Calculations on the bcc W Σ7(321)[-111] symmetric tilt GB with H solute (at interstitial sites, 1.06 atoms nm⁻² of solute) with r2SCAN yield a shortest H–W interatomic distance of 1.91 Å, a Bader charge qB of the H impurity of -0.49 e and a change in grain boundary normal expansion with respect to the clean boundary of 0.02 Å.